Crystal	Case	Method	Remark	Oxygen-hydrogen bond length, charge state 0 [Å]	Harmonic O-H stretch wavenumber, charge state 0 [1/cm]	Anharmonic O-H stretch LVM frequency, charge state 0 [1/cm]	Harmonic O-D bond-stretching wavenumber, charge state q = 0 [1/cm]	Anharmonic O-D LVM wavenumber, q = 0 [1/cm]
Si(110)/SiO2 system	Si dangling bond (backed by three Si, a centre of the Pb family) with added OH near the interface, d_int = 0.8 Å (in Si, from interface #2)	r²SCAN	one site in one model; this method missed its lab check	0.967	3671	3446	2672	2553